Simulation summary

## wurtzite aluminium nitride (space group P63mc), Be_Al-Ti_Al pair, charge +1, spin 1/2, about Cs symmetry, nucleus: Al with 4 N at 1.89 to 1.90 Å, 2.84 Å from the atom with the most spin
PBEsol on HSE06 geometries results
remark: the isotropic part lacks core polarization
²⁷Al isotropic hyperfine coupling constant: 8.16 MHz
²⁷Al anisotropic hyperfine constant b (A∥ = a + 2b): 0.48 MHz